DFT results

Within ωB97M-V//r2SCAN+rVV10, tetrakis(dimethylamido)hafnium adsorbed on a full inhibitor layer of acetylacetone (enol) (bound by Hacac + OH* → C5H7O2* + H2O; 3.6 per nm²), less one molecule per cell, on non-crystalline Al2O3 with 7.2 surface OH groups per square nanometer (1.11 nm² surface unit cell) (remark: not checked against measurements; one patch of a glass that a learned potential made; the slab has a lower form) is found to have an adsorption energy for molecular (undissociated) adsorption, negative if favorable of -0.97 eV. Within r2SCAN+rVV10, HfCl4 adsorbed on non-crystalline Si3N4 with areal densities of 4.3 F and 4.3 NH per square nanometre (1.16 nm² surface unit cell) (remark: not checked against measurements; one patch of a glass that a learned potential made; the slab has a lower form) is found to have an adsorption energy for molecular (undissociated) adsorption, negative if favorable of -0.98 eV. Within rev-vdW-DF2//r2SCAN+rVV10, bis(cyclopentadienyl)dimethylhafnium adsorbed on non-crystalline SiO2 with 4.1 surface OH groups per square nanometer (1.45 nm² surface unit cell) (remark: not checked against measurements; one patch of a glass that a learned potential made; the slab has a lower form) is found to have an adsorption energy for molecular (undissociated) adsorption, negative if favorable of -1.09 eV. Within optB88-vdW//r2SCAN+rVV10, benzoic acid adsorbed on bare molybdenum(110) (1.12 nm² surface unit cell) (remark: not checked against measurements) is found to have an adsorption energy for molecular (undissociated) adsorption, negative if favorable of -3.52 eV. Within r2SCAN+rVV10, RuO4 adsorbed on a full inhibitor layer of bis(dimethylamino)dimethylsilane (bound by SiMe2(NMe2)2 → SiC6H17N2* + ½ H2; 1.9 per nm²), less one molecule per cell, on bare ruthenium(0001) (1.57 nm² surface unit cell) (remark: not checked against measurements) is found to have an adsorption energy for molecular (undissociated) adsorption, negative if favorable of -4.93 eV. WCl5 adsorbed on a full inhibitor layer of aniline (bound by aniline → C6H6N* + ½ H2; 2.0 per nm²) on bare tungsten(110) (1.48 nm² surface unit cell) was studied in optB88-vdW//r2SCAN+rVV10 (remark: not checked against measurements; the inhibitors move aside, over an unknown barrier), where its adsorption energy for molecular (undissociated) adsorption, negative if favorable equals -3.98 eV. Within ωB97M-V//r2SCAN+rVV10, (cyclopentadienyl)tris(dimethylamido)hafnium adsorbed on a full inhibitor layer of butyltrihydroxysilane (bound by Si(nBu)(OH)3 + OH* → SiC4H11O3* + H2O; 4.2 per nm²) on non-crystalline HfO2 with 6.7 surface OH groups per square nanometer (1.19 nm² surface unit cell) (remark: not checked against measurements; one patch of a glass that a learned potential made; the reference layer relaxed to a lower form) is found to have an adsorption energy for molecular (undissociated) adsorption, negative if favorable of -0.97 eV. Within r2SCAN+rVV10, bis(ethylbenzene)molybdenum adsorbed on a full inhibitor layer of ethanol (bound by EtOH → C2H5O* + ½ H2; 6.7 per nm²) on pristine (100) surface of TiN (1.78 nm² surface unit cell) (remark: not checked against measurements; its electronic state is in doubt) is found to have an adsorption energy for molecular (undissociated) adsorption, negative if favorable of -0.67 eV.